BEEF-vdW predicts that SrNa2SeS (space group #12) has an excess enthalpy over a mechanical mixture of P-3m1 SrNa2S2 and P-3m1 SrNa2Se2 of 7.234 meV/atom.